Simulation summary

SCAN gives HfO8Ti2Zr [No. 89] (-4.5% strain along [110], no Poisson relaxation) a calculated smallest direct gap of 3.428 eV.
DFT-LDA gives AsB2Sb [No. 160] a calculated smallest direct gap of 1.368 eV.